First-principles data

Calculations on a neutral La vacancy in LaNiBN (P4/nmm) (32-atom cell, from the pure elements) with r²SCAN (remark: doubtful: it includes the strain energy of another functional's geometry) yield an energy of formation of 4.05 eV.
With PET-OMat-S (machine-learned potential), we obtain for a neutral Ag vacancy in AgCuAl2O4 (P-6m2) (32-atom cell, from the pure elements) an energy of formation of 0.39 eV.